DFT results

Crystal & Case & Method & Remark & Result \\
\hline
5-layer stack of InSe in AbbA BccB AbbA BccB CaaC stacking & sites labeled bottom to top, uppercase for anions and lowercase for cations & r2SCAN+rVV10 & - & spacing between the facing atomic planes of layers 1 and 2 (from the bottom) 3.119 Å; spacing between the facing atomic planes of layers 2 and 3 (from the bottom) 3.115 Å; spacing between the facing atomic planes of layers 3 and 4 (from the bottom) 3.114 Å; spacing between the facing atomic planes of layers 4 and 5 (from the bottom) 3.118 Å \\
4-layer GaSe with stacking sequence AbbA-BccB-CaaC-BccB & sites labeled bottom to top, uppercase for anions and lowercase for cations & optB86b-vdW & not checked against measurements; sensitive to the choice of valence shells & spacing between the facing atomic planes of layers 1 and 2 (from the bottom) 3.212 Å; spacing between the facing atomic planes of layers 2 and 3 (from the bottom) 3.208 Å; spacing between the facing atomic planes of layers 3 and 4 (from the bottom) 3.212 Å \\